Calculated properties

AgSn2Se3 (Immm)
functional: GGA-PBEsol
remark: without LO-TO splitting
highest-frequency Γ mode without LO–TO splitting: 141 cm^-1

Cu2MnI4 (Fmm2)
functional: MACE-MPA-0+D3(BJ) (machine-learned potential)
ΔH_f: -0.50 eV atom⁻¹

HfTaSeTe3 (Pm, monoclinic), +1% biaxial strain in the (001) plane
functional: optB88-vdW
DOS within ~0.2 eV of E_F: 0.477 states/eV per atom

Y2PdPtGa4Al8 (I4/mmm, tetragonal)
functional: mBEEF
DOS within ~0.4 eV of E_F: 0.223 states/eV per atom